Crystal, System, Functional, Remark, Result
gaseous W(CO)4(OH2), name: aquatetracarbonyltungsten, binary-encounter-Bethe (BEB) theory on Hartree-Fock orbitals with an ωB97M-V threshold, not checked against measurements; Hartree-Fock's electronic state may differ from DFT's, electron-impact total ionization cross section (TICS) at 8 eV 0.155 Å²; electron-impact total ionization cross section (TICS) at 10 eV 1.36 Å²; electron-impact total ionization cross section (TICS) at 12 eV 2.51 Å²; electron-impact total ionization cross section (TICS) at 15 eV 3.89 Å²; electron-impact total ionization cross section (TICS) at 20 eV 6.73 Å²; electron-impact total ionization cross section (TICS) at 30 eV 12.2 Å²
a shorted capacitor of wurtzite Al0.67Sc0.33N (0001) between Ti-ended TiN(111) electrodes, "8 cation planes thick, ordered alloy with zigzag chains of the rarer cation, rock-salt TiN strained to fit the film, abrupt single-domain model", PBEsol on r²SCAN+rVV10 geometries, the same calculation in HSE06 missed its lab check; the electrode is strained by up to 5.6%, EC − EF at the interface that the polarisation points away from 0.56 eV; electron injection barrier at the electrode to which the polarization points 1.51 eV; p-type Schottky barrier with polarisation pointing away from the interface 2.36 eV; Schottky barrier for holes ΦBp (P toward the contact) 1.41 eV
MoOFCl → MoOCl + F (gas phase), -, CCSD(T)//ωB97X-D3(BJ), not checked against measurements; some of this molecule's thresholds have a large triples correction, bond dissociation energy at 0 K 5.59 eV
adsorbed HF + adsorbed O → adsorbed OH + adsorbed F over Ru(0001), -, RPBE//rev-vdW-DF2, -, Ea relative to separately adsorbed reactants 0.24 eV
a-SiO2 (1.4 free OH nm⁻²), "etch step (*O)2SiF2 + HF(g) → (*O)SiF3 + *OH (HF breaking the Si-O back bond, with a neighbouring group of the surface as the proton's relay; once the site has reacted with 1 HF), Si site with initial bond lengths Si-F 1.58, 1.58 Å and Si-O 1.59, 1.60 Å, breaking the 1.60 Å bond, 1.45 nm² cell", transition-state theory on rev-vdW-DF2//r²SCAN+rVV10, "r2SCAN+rVV10 missed its lab check on barriers; one patch of a glass that a learned potential made; one site of one small amorphous model; other bonds change too; the surface is metastable, as it has a lower form", log₁₀ of the barrier-crossing rate (s⁻¹ per free site) from the gas phase at 25 °C and 1 Torr -11.2; log₁₀ of the barrier-crossing rate (s⁻¹ per free site) from the gas phase at 250 °C and 1 Torr -5.0; log₁₀ of the barrier-crossing rate (s⁻¹ per free site) from the gas phase at 600 °C and 1 Torr -1.7; base-10 logarithm of the first-order rate constant in s⁻¹ for reaction of the adsorbed reactant at 25 °C -7.6; base-10 logarithm of the first-order rate constant in s⁻¹ for reaction of the adsorbed reactant at 250 °C 1.1; base-10 logarithm of the first-order rate constant in s⁻¹ for reaction of the adsorbed reactant at 600 °C 5.7
HI on clean NiAl(110), "not dissociated, surface concentration 1.08E14 cm-2", vdW-DF2, "the same calculation in r2SCAN+rVV10 missed its lab check; at best metastable, as a reacted form is lower in r2SCAN+rVV10", "adsorption energy, defined as E(adsorbate/surface) − E(surface) − E(free adsorbate) -0.26 eV"
NiSi2, "B-steps, running along a close-packed direction with triangular microfacets, on the (111) surface, fluorite phase, stoichiometric monolayer step from vicinal (553), unreconstructed 14.3 Å terraces topped by an intact Si-Ni-Si triple layer, PBEsol-preferred edge termination at the middle of the chemical potential range, its most undercoordinated atom Ni with 6 neighbors", DFT (PBEsol), "rough, as it depends on the slab's thickness; such dipoles came out smaller than the few measured ones", dipole moment per step-edge period μ_step (positive for a work function decrease) -0.141 D
gaseous Mo(EtCp)(CO)(NO)⁺, "doublet, cation of: carbonyl(ethylcyclopentadienyl)(nitrosyl)molybdenum", ωB97X-D3(BJ), -, spin population (Hirshfeld) of coordinated CO 0.16; Hirshfeld spin population on the nitrosyl ligand -0.30